Simulation summary

Q: What does DD-PBE0 on HSE06 geometries give for substitutional Zn complexed with substitutional Zn in Si-I (defect charge 0, electronic spin 1, close to trigonal D3d symmetry) (remark: the ground state is unsure; probably depends on the cell's size)?
A: The net spin on all the Si atoms is 1.79 electrons and the net spin on all the Zn atoms is 0.20 electrons.